Calculated properties

ωB97M-V//ωB97X-D3(BJ) gives the gas-phase dissociation CHClBrI⁻ (in loosely held pieces) → CHBrI⁻ + Cl (remark: not checked against measurements) a dissociation energy at 0 K of 2.89 eV.

ωB97M-V//ωB97X-D3(BJ) predicts that the breakup of the free TaCl₃(NH₂)⁻ ion into separated TaCl₃ and NH₂⁻ fragments (remark: not checked against measurements; spin-contaminated; a ground state's spin is unsure) has a dissociation energy at 0 K of 4.78 eV.

ωB97M-V//ωB97X-D3(BJ) predicts that HCO⁻ formation by gas-phase elimination of atomic O from O₂CH⁻ (parent molecule: the neutral radical of the formato ligand) (remark: not checked against measurements) has a dissociation energy at 0 K of 7.42 eV.

ωB97M-V//ωB97X-D3(BJ) gives the gas-phase dissociation Ti(MeCp)F3⁻ → TiF3 + MeCp⁻ (remark: not checked against measurements) a dissociation energy at 0 K of 2.72 eV.

ωB97M-V//ωB97X-D3(BJ) gives the gas-phase dissociation MoMeCl5⁻ → MoMeCl4⁻ + Cl (remark: not checked against measurements; far from the other functionals) a dissociation energy at 0 K of 1.70 eV.

ωB97M-V//ωB97X-D3(BJ) gives the gas-phase dissociation ScI2(OH)⁺ (rearranged) → ScI2 + OH⁺ (remark: not checked against measurements; unsure, as CCSD(T) disagrees) a dissociation energy at 0 K of 9.36 eV.

ωB97M-V//ωB97X-D3(BJ) predicts that the gas-phase dissociation TeH(vinyl)⁺ → TeH + C2H3⁺ (remark: not checked against measurements) has a dissociation energy at 0 K of 2.83 eV.

ωB97M-V//ωB97X-D3(BJ) gives the gas-phase dissociation TiCl2Br2⁻ → TiClBr2⁻ + Cl (remark: not checked against measurements; unsure, as CCSD(T) disagrees) a dissociation energy at 0 K of 4.44 eV.

ωB97M-V//ωB97X-D3(BJ) gives formation of the F⁺ fragment ion from gaseous AlFBr⁺ by neutral loss of AlBr (remark: not checked against measurements) a dissociation energy at 0 K of 13.94 eV.

ωB97M-V//ωB97X-D3(BJ) gives the gas-phase dissociation BCl2(SMe)⁻ → BCl2 + SMe⁻ (remark: not checked against measurements) a dissociation energy at 0 K of 2.77 eV.

ωB97M-V//ωB97X-D3(BJ) gives the gas-phase dissociation MoO2H2⁺ (rearranged) → Mo(O)H2 + O⁺ (remark: not checked against measurements) a dissociation energy at 0 K of 11.61 eV.

ωB97M-V//ωB97X-D3(BJ) predicts that the gas-phase dissociation Ta(NtBu)F⁺ → TaF⁺ + NtBu (remark: not checked against measurements) has a dissociation energy at 0 K of 6.30 eV.

ωB97M-V//ωB97X-D3(BJ) gives the gas-phase reaction HfClBr₃⁻ → HfClBr₂ + Br⁻ (remark: not checked against measurements) a dissociation energy at 0 K of 2.54 eV.

ωB97M-V//ωB97X-D3(BJ) predicts that the gas-phase reaction TiHCl₂⁻ → TiCl₂ + H⁻ (remark: not checked against measurements) has a dissociation energy at 0 K of 3.55 eV.

ωB97M-V//ωB97X-D3(BJ) predicts that formation of the Br⁺ fragment ion from gaseous TiBr₃⁺ by neutral loss of TiBr₂ (remark: not checked against measurements; unsure, as CCSD(T) disagrees) has a dissociation energy at 0 K of 6.31 eV.

ωB97M-V//ωB97X-D3(BJ) gives the gas-phase dissociation SiH2=NH⁻ → SiH2N⁻ + H (parent molecule: silanimine) (remark: not checked against measurements) a dissociation energy at 0 K of 3.34 eV.

ωB97M-V//ωB97X-D3(BJ) gives removal of a neutral CO fragment from Ir(CO)₂(NO)⁺ in vacuum to leave Ir(CO)(NO)⁺ (remark: not checked against measurements) a dissociation energy at 0 K of 1.63 eV.

ωB97M-V//ωB97X-D3(BJ) predicts that the gas-phase dissociation PdI2⁺ (rearranged) → PdI + I⁺ (remark: not checked against measurements; includes a large, rough spin-orbit shift) has a dissociation energy at 0 K of 3.22 eV.

ωB97M-V//ωB97X-D3(BJ) gives the gas-phase dissociation GeH3Cl⁺ → GeH3 + Cl⁺ (remark: not checked against measurements) a dissociation energy at 0 K of 6.12 eV.

ωB97M-V//ωB97X-D3(BJ) predicts that the gas-phase reaction CClBr₂I⁻ → CBr₂I + Cl⁻ (remark: not checked against measurements) has a dissociation energy at 0 K of 1.11 eV.

ωB97M-V//ωB97X-D3(BJ) gives the gas-phase dissociation BF3(OMe2)⁻ (in loosely held pieces) → BF2(OMe2) + F⁻ (remark: not checked against measurements) a dissociation energy at 0 K of 5.06 eV.

ωB97M-V//ωB97X-D3(BJ) gives ReF⁻ formation by gas-phase elimination of atomic O from ReOF⁻ (remark: not checked against measurements) a dissociation energy at 0 K of 7.52 eV.

ωB97M-V//ωB97X-D3(BJ) predicts that the gas-phase dissociation AlMe2(iPr)⁻ → AlMe2⁻ + iPr (remark: not checked against measurements; the ion is at best metastable) has a dissociation energy at 0 K of 2.14 eV.

ωB97M-V//ωB97X-D3(BJ) predicts that the breakup of the free Co(CO)(NO)(PF₃)⁻ ion into separated Co(CO)(PF₃) and NO⁻ fragments (remark: not checked against measurements; the double hybrid and the other functionals disagree; spin-contaminated) has a dissociation energy at 0 K of 3.37 eV.